HSE06 hybrid DFT run on O vacancy with added NH near the interface of SiO2 on Si(001) (model 2), at a depth of 0.8 Å in the Si from interface 1 (remark: one site in one model; not checked against measurements) finished: E_bind (>0 = bound) relative to free NH•, charge 0 before and after = 4.89 eV, binding energy (positive if bound) relative to a free NH radical, Fermi level at the VBM of Si = 4.89 eV, NH binding energy vs. the free radical, positive when bound, E_F at Si mid-gap = 4.89 eV, binding energy of NH relative to the free radical (positive = bound), Fermi energy at the Si conduction band edge = 4.89 eV
HSE06 on r2SCAN geometries run on amorphous In-Ga-O with In:Ga = 1:2, O atom (bonded to 3 In and 1 Ga; 2.97 Å from the defect) at an O vacancy holding two H (charge +2; as one H on metal and a hydroxyl; the missing O was bonded to 1 In and 2 Ga; nearest metals Ga at 1.9 Å, In at 2.2 Å, Ga at 2.5 Å, Ga at 2.8 Å and Ga at 3.6 Å) (remark: such values missed their lab check; a learned potential made the glass) finished: ¹⁷O NMR quadrupolar coupling parameter C_Q = -1.29 MHz
r2SCAN+rVV10//rev-vdW-DF2 run on the reaction W(CH3)6* → W(CH2)(CH3)5* + H* on Si-terminated tetragonal WSi2(112) precovered with 4.8 I per nm², 1.24 nm² cell (remark: the same calculation in rev-vdW-DF2 missed its lab check on clean surfaces' barriers; the surface itself rearranges; the layer rearranges into a higher form than its reference, and a lower one may exist; a lower path, on which other bonds change too, may exist; only an estimate, as no saddle converged; the clean surface's value is doubtful) finished: ΔΔE_TS (covered − clean, each vs. gas phase) = 2.05 eV
HISS run on wurtzite ZnO (#186), As at the O position, net spin moment: 0 μB for charge +5, 1 μB for charge +4, metastable defect configuration for charge +5 (remark: it has rearranged away from the named sites; one charge is never the lowest (negative U); the same atoms are lower as another defect; an unsure charge correction) finished: generalized coordinate change ΔQ, charge states +5/+4 = 12.52 amu^½ Å, maximum ionic displacement between the +5 and +4 charge states = 1.18 Å
r2SCAN ΔSCF run on amorphous Ga-Zn-O with Ga:Zn = 1:5, Zn atom (neighbours O at 1.92, 2.00, 2.14 and 2.41 Å; H at 1.61 Å; nearest metal Zn at 2.92 Å; 1.61 Å from the defect) at interstitial H (charge -1; as H on metal; nearest metals Zn at 1.6 Å, Zn at 1.6 Å, Zn at 2.8 Å, Zn at 2.9 Å and Zn at 3.2 Å) (remark: not checked against measurements; a learned potential made the glass; usually not the lowest form at this charge; includes a lasting rearrangement of the glass; without the cell's charged background, about 0.2 eV higher per unit of positive charge) finished: XPS chemical shift ΔE_b of the Zn 2p level relative to its mean in the defect-free film = -0.21 eV
r2SCAN+rVV10 run on α-cristobalite SiO2(101) with 4.9 single silanols per nm², reaction O-WCl5* + H → O-WCl4* + HCl (ligand's removal by a hydrogen atom; following O-H* + WCl6 → O-WCl5* + HCl; the grafted W is bonded to one O of the surface), 1.63 nm² cell (remark: not checked against measurements) finished: reaction energy from separated reactants to separated products = -1.95 eV
r2SCAN on r2SCAN+rVV10 geometries run on bare AlN(10-10), Si atom (in SiH3; bonded to 3 H, and to N of the surface) of the adsorbed product of the step SiH3(NiPr2) → SiH3* + NiPr2*, coverage 1.08 per nm² (remark: the product may have lower forms) finished: net Bader charge of the silicon atom in the ground state = 2.70 e, net Bader charge of the core-ionized silicon atom, core-hole charge included = 1.96 e, core-hole-induced increase in the adsorbate's Bader electron count (overestimates CT) = 0.44
GGA-PBEsol run on diffusion of the Si vacancy along the coincidence interface of B20 CoSi(001) with N-terminated TiN(111), 6:15 surface unit cells, twist angle 0°, in-plane strain in TiN of 1.5% and -2.4% (remark: the same calculation in r2SCAN missed its lab check; an idealized interface; not relaxed in its magnetic state; the interface was relaxed in a higher electronic state) finished: defect formation energy at the boundary minus that of the same defect in bulk CoSi = -1.22 eV
r2SCAN meta-GGA run on amorphous 4:1:1 indium-gallium-zinc oxide, O atom (bonded to 2 In and 1 Zn; 3.28 Å from the defect) at an O vacancy holding one H (charge +1; as H on metal; the missing O was bonded to 3 In; nearest metals In at 2.1 Å, In at 2.3 Å, In at 2.5 Å, In at 3.1 Å and In at 3.2 Å) (remark: not checked against measurements; a learned potential made the glass; without the cell's charged background, about 0.2 eV higher per unit of positive charge; with the core hole its sign may differ) finished: O 1s binding energy shift in the initial-state approximation, relative to the O mean in the pristine film = -0.15 eV, O 1s binding energy shift without final-state effects, relative to the same atom in the absence of the defect = 0.07 eV
RPBE run on CoSi₂ (#225), off-center substitutional O at the Si site (remark: not checked against measurements) finished: formation energy relative to the most stable O site in the extreme Co-rich limit, where a native defect has zero formation energy = 1.29 eV
RPBE//r2SCAN+rVV10 run on (2×1)-reconstructed Si(100) carrying one Cl on every dimer atom, etch step (*O)2(*SiCl)SiCl + Cl(g) → (*O)(*SiCl)SiCl2 + *O• (Cl• breaking the Si-O back bond, from the Si side; O inserted in two of its back bonds), 1.18 nm² slab cell (remark: r2SCAN+rVV10 missed its lab check on barriers; a lower path may exist; any barrier to the etchant's arrival is left out; its electronic state is in doubt; other bonds change too; semilocal DFT tends to lower or remove radicals' barriers; the saddle covers only a later part of the step; without the halogen atom's spin-orbit coupling) finished: transition state energy with respect to the separated reactants = -0.24 eV
r2SCAN+rVV10 run on initially bare 4H-SiC(11-20), after adsorbing 1.9 H per nm², 1.07 nm² cell (remark: from a provisional projection) finished: mean ICOHP per H–C bond, added H with 1 C neighbours = -7.95 eV, avg. H-C bond order from ICOBI, added H on 1 C = 0.90